Calculated properties

Formula & System & Functional & Remark & Dopant or impurity segregation energy, bulk Si substitutional site as zero (negative if trapped) [eV] \\
\hline
As substituting for Si at the Σ9 (221)[1-10] symmetric tilt grain boundary in diamond-cubic Si & substituting on the most open Si site, charge +1, one solute atom per 1.33 nm² & r²SCAN & not checked against measurements; no finite-size charge correction & -0.10 \\